Co4RuWSi4 (Cmmm) by MACE-MPA-0 (machine-learned potential) (remark: doubtful: the cell and its end members may not have kept one structure) → E_mix (ref. Co2WSi2 and Co2RuSi2, both I4/mmm) 25.28 meV/atom
AuNO2F6 (P2/m) by TASK (remark: doubtful) → hole conductivity effective mass (directional harmonic mean) 3.618 m_e
Y2ZrCu3 (P-3m1) by PET-OMat-S (machine-learned potential) → Hill-averaged shear modulus GH 29.56 GPa, Young's modulus E in the Hill approximation 78.98 GPa, elastic constant C11 126.8 GPa, elastic constant C12 59.97 GPa, elastic constant C13 58.64 GPa, elastic constant C33 115.1 GPa
CsLiTa2O6 (Pmm2) by DFT (PBEsol) (remark: doubtful) → compression modulus 117 GPa
Ge3Si11 (R3m), +2.4% uniaxial strain along [1-100] by GFN1-xTB (tight binding) → energy relative to the unstrained structure 4.593 meV/atom, σ_uniaxial (tensile > 0) 2.730 GPa
Ti2Pt2S7Te (Cm) by DFT (PBEsol) → compression modulus 50 GPa
Pb2ZrTiO6 (Cm), -4.5% biaxial strain in the (010) plane by HSE06 hybrid DFT → computed minimum direct energy gap 3.171 eV, energy relative to the unstrained structure 45.40 meV/atom, average in-plane normal stress (+ tensile, − compressive) -12.61 GPa
fluorite-type SrCl2, -2.4% uniaxial strain along [110] by HSE06+D3 → min. optical phonon freq. at Γ (imag. as negative) 130.9 1/cm